Compound, Space group, Theory, CIELAB lightness L*, CIELAB red-green coordinate a*, b* value, CIELAB chroma C*
YMn₂Si₂C, P4/mmm, r2SCAN, 75, 2, 2, 3
Hf₄NiPt, I422, r2SCAN, 80, 0.00, 3, 3
Zr₂PdAu, P4/mmm, r2SCAN, 82, 5, 18, 19
Ni5Ge3, Cmmm, r2SCAN, 76, 1, 6, 6
Sc₄SbTeSe₂, P2/m, r2SCAN, 61, 5, -2, 5
Mn₂Pd₆B, Fm3̄m, r2SCAN, 83, -1, 3, 3
CaMg₁₄Hf, P6̄m2, r2SCAN, 92, -1, 1, 1
Ni₂CoSe₄, Imma, r2SCAN, 78, 0.00, 3, 3
ScNbRu₂, Fm3̄m, r2SCAN, 79, 2, 0.00, 2
La₂Ru₂Si, C2/c, r2SCAN, 79, -1, 1, 1
In₅Bi₂Te, Cm, r2SCAN+rVV10, 88, -2, 1, 2
Ag₅Se, P6̄2m, r2SCAN, 75, 0.00, 2, 2
Hf₂Cu₇, C2/m, r2SCAN, 81, 2, 5, 5
Ag7In2Sn2, C2/m, r2SCAN, 89, 1, 0.00, 1
TaB₂, I4₁/amd, r2SCAN, 92, -2, 7, 7
Y2ZnTe, R-3m, r2SCAN+rVV10, 64, 9, 0.00, 9
BaMnCuAs₂, I4̄m2, r2SCAN, 64, -2, -1, 3
Hf₂Cu₂Ga₃, Cmcm, r2SCAN, 77, -1, 5, 5
Sr₂ZnInN, P2₁/m, r2SCAN+rVV10, 68, 6, 1, 7
Ca₂Ni₂P, C2/c, r2SCAN, 76, -1, 7, 7
MgScHfS4, Imma, r2SCAN, 45, -2, -11, 11
NiCu5Zn, Cm, r2SCAN, 85, 0.00, 4, 4
Sc₂Ir₅SiB₂, P4/mbm, r2SCAN, 75, -3, 0.00, 3
Pd6Au5In, Immm, r2SCAN, 82, 0.00, 6, 6
YNi3Sn2, P-62m, r2SCAN, 74, 0.00, 5, 5
Mg₂Pd₆Au, P4₂/mnm, r2SCAN, 81, 2, 3, 3
Na₃Sr(BO₃)₂, P3̄m1, r2SCAN, 18, 13, -7, 15
SrCa₂AgN, P4/mmm, r2SCAN+rVV10, 54, -1, -18, 18
NbNiIn, I4mm, r2SCAN, 78, -3, 3, 5
HfZrCSe, P3̄m1, r2SCAN, 73, 3, 10, 11
Cu5Ag3, P4/mmm, r2SCAN, 88, 3, 7, 7
SrPdAg4, F-43m, r2SCAN, 83, 0.00, 13, 13